DFT results

Ba3InRu2O9 in P6_3/mmc, V_In[0], In-rich by r2SCAN => unrelaxed formation energy 5.77 eV, change of net moment 1 μB
EuMoO4F in P21/c, neutral Mo vacancy, Mo-rich by r2SCAN => unrelaxed formation energy 18.07 eV, change of net moment 6 μB
KLiWO4·H2O in Pbca, neutral O vacancy, site 8c at 0.14 0.61 0.45, O-rich by r2SCAN => unrelaxed formation energy 6.51 eV, change of net moment 0.0 μB
SrSi6N8 in Imm2, V_Sr[0], Sr-rich by r2SCAN => unrelaxed formation energy 8.85 eV, change of net moment 2 μB
Ca10Al6Ge9 in R-3m, V_Al[0], site 18h at 0.07 0.93 0.64, Al-rich by r2SCAN => unrelaxed formation energy 1.47 eV
pentamagnesium digallide (Mg5Ga2) in Ibam, V_Mg[0], site 4a at 0 0 0.25, Mg-rich by r2SCAN => unrelaxed formation energy 0.91 eV
CdGaAsS in R3m, V_Ga[0], Ga-rich by r2SCAN => unrelaxed formation energy 4.35 eV, change of net moment 1 μB
Heusler Ni2TiGa in Fm-3m, V_Ti[0], Ti-rich by r2SCAN => unrelaxed formation energy 2.68 eV, change of net moment 0.0 μB
Er4Rh7Ge6 in Im-3m, V_Er[0], Er-rich by r2SCAN => unrelaxed formation energy 4.68 eV, change of net moment without 4f moments 0.0 μB
MgSb2O4 in P4_2/mbc, V_Sb[0], Sb-rich by r2SCAN => unrelaxed formation energy 8.43 eV, change of net moment 1 μB
Mg2Mn3ScS8 in C2/m, neutral S vacancy, site 4i at 0.24 0 0.22, S-rich by r2SCAN => unrelaxed formation energy 2.07 eV, change of net moment -0.6 μB
gamma-gallium selenide, V_Ga[0], site 3a at 0 0 0.1, Ga-rich by r²SCAN+rVV10 => unrelaxed formation energy 3.54 eV
Nb5Si3B in P6_3/mcm, V_Nb[0], site 4d at 1/3 2/3 0, Nb-rich by r2SCAN => unrelaxed formation energy 2.65 eV, change of net moment 0.0 μB
SrAu2Sn2 in P4/nmm, V_Sn[0], site 2b at 0.75 0.25 0.5, Sn-rich by r2SCAN => unrelaxed formation energy 0.91 eV
Mg2HgS3 in Fdd2, neutral S vacancy, site 16b at 0.01 0.08 0.88, S-rich by r2SCAN => unrelaxed formation energy 3.60 eV, change of net moment 0.0 μB
ordered Ga0.2Al0.8Sb in Imm2, V_Al[0], site 4d at 0 0.4 0.0, Al-rich by r²SCAN+rVV10 => unrelaxed formation energy 3.28 eV